First-principles data

La₃NbO₇ (Pnma, orthorhombic) | hybrid DFT (HSE06) | computed smallest direct gap: 4.484 eV
TlPbCl3 (Pnma), on the lattice of TlPbBr3 | GW (G0W0 from r2SCAN) (remark: doubtful: a control may not isolate what it is meant to, or may not be quite as described) | computed smallest direct gap: 4.765 eV